Computed values

| Crystal | Symmetry | Case | Functional | Work function [eV] |
|---|---|---|---|---|
| CoN | F-43m | (331) surface, ending in half a plane of Co over half a plane of N and Co | r2SCAN | 4.86 |
| monoclinic FeGe | - | (1 0 0) facet, Ge termination above Fe | r2SCAN | 4.52 |
| tetragonal Sr3Hg2 | #127 | (1 0 0) facet, Hg termination above Sr | r2SCAN | 2.73 |
| Sc2AsSe | P63/mmc | (10-11) surface, ending in Se over Sc and As | r2SCAN | 3.71 |
| tetragonal ZrCuSiP | #129 | (0 0 1) facet, P termination above Zr | r2SCAN | 5.26 |
| orthorhombic Ho3FeB7 | #63 | (0 0 1) facet, Ho termination above B | r2SCAN | 2.93 |
| cubic Laves phase LuFe2 | - | (1 1 1) facet, a half-occupied layer of Fe termination above Lu | r2SCAN | 3.03 |
| cubic CrGa4 | #229 | (1 0 0) facet, 4 Ga termination above Cr | r2SCAN | 4.16 |
| cubic PrCu3Ru4O12 | #204 | (1 0 0) facet, PrCu3O4 termination above 2 O | r2SCAN | 3.62 |
| tetragonal V4MoFe | #123 | (1 0 0) facet, V2Mo termination above V2Fe | r2SCAN | 3.70 |
| monoclinic Ba2Zr6O13 | #12 | (0 0 1) facet, Zr termination above O and O | r2SCAN | 3.24 |
| tetragonal AgCuPSe4 | #82 | (1 0 1) facet, Se termination above Cu | r2SCAN+rVV10 | 5.58 |
| hexagonal Ca2PdGe3 | #191 | (10-10) facet, a half-occupied layer of Ca termination above 2 Ge | r2SCAN | 2.44 |
| hexagonal Au2InGa2 | #194 | (10-11) facet, InGa termination above Au | r2SCAN | 4.22 |
| tetragonal BaPdGe3 | #107 | (0 0 1) facet, Ba termination above Ge | r2SCAN | 2.06 |
| hexagonal NiNb3Se6 | #182 | (10-11) facet, Se termination above Nb, Se, Se, Nb, Se, Se, Nb, Se and Ni | r2SCAN | 4.64 |